DFT results

r²SCAN gives monoclinic AlCa₂O₆V [C2/m] a cell volume per atom of 10.3 Å^3/atom. r²SCAN gives CaScSi [I4/mmm] a cell volume per atom of 24.4 Å^3/atom.